formula, symmetry, functional, remark, heat of formation [eV atom⁻¹]
B19 MoRh, -, optPBE-vdW, -, -0.20
InH₃, "Immm, orthorhombic", SevenNet-l3i5 (machine-learned potential), doubtful: it includes the strain energy of another functional's geometry, 0.43
Be₃Cd₃SeTe₅, "P3m1, trigonal", vdW-DF2, -, -0.32
KLiMgSe₂, "I4̄m2, tetragonal", DFT (r2SCAN), -, -1.49
MgLaPtGe₂, "I4̄m2, tetragonal", WC, -, -0.84
Ta3Nb2CN4, P3m1, DFT (LDA), -, -1.33
Na₂Mg₂PBi, "P4mm, tetragonal", DFT (LDA), -, -0.50
MgAgBi, "P4/nmm, tetragonal", r2SCAN+rVV10, -, -0.12
CsLaO₂, "P6₃/mmc, hexagonal", DFT (PBEsol), -, -2.64
Zn3Si, Pmm2, DFT (r2SCAN), -, 0.27
Cu2ZnZrSe4, I-4, DFT (r2SCAN), -, -0.77
Sn₂PbSi₅, "Cm, monoclinic", LAK, -, 0.25
CdMg3Se2STe, Cm, DFT (LDA), doubtful: it includes the strain energy of another functional's geometry, -1.01
VRh, "Cmmm, orthorhombic", AM05, -, -0.38
Ti5S4, I4/m, r2SCAN+rVV10, -, -1.51
Ti₅MoAl₂C₄, "P3̄m1, trigonal", DFT (r2SCAN), -, -0.79
Zr₂SSeTe₂, "P3m1, trigonal", DFT (r2SCAN), doubtful: it includes the strain energy of another functional's geometry, -1.36
HfIrCuSn, "I4̄m2, tetragonal", DFT (r2SCAN), -, -0.49
Ag₂Zn₂AlGaTe₆, "P1, triclinic", PET-OMAD-S+D3(BJ) (machine-learned potential), -, -0.19
K₂InGaH₄, "Amm2, orthorhombic", DFT (PBEsol), -, -0.20
Lu₂AgSn, "Fm3̄m, cubic", DFT (PBEsol), -, -0.47
TiAs₂O₆F₂, "P3̄m1, trigonal", optB86b-vdW, doubtful: it includes the strain energy of another functional's geometry, -1.94
SbAsTeSe2, Cm, r2SCAN+rVV10, -, -0.14
RbLi2Bi, Pmmn, hybrid DFT (HSE06), -, -0.57
Sr₂TlIO₆, "R3, rhombohedral", hybrid DFT (HSE06), doubtful: it includes the strain energy of another functional's geometry, -1.58
Ti₃HfAl₈, "P3m1, trigonal", AM05, doubtful: it includes the strain energy of another functional's geometry, -0.36
ZrTaNb2, Fm-3m, MACE-MPA-0 (machine-learned potential), -, 0.08
TaVNi₆, "Cmmm, orthorhombic", hybrid DFT (HSE06), -, -0.21
LuSc₃N₄, "P6̄m2, hexagonal", DFT (r2SCAN), -, -2.05
Sc₄CuPd₃, "P4/mmm, tetragonal", DFT (PBEsol), -, -0.75
YIn₄N₅, "I4̄m2, tetragonal", PET-MAD-S 1.6 (machine-learned potential), -, -0.41
Sc₄PSb₃, "Cmmm, orthorhombic", DFT (PBEsol), -, -1.08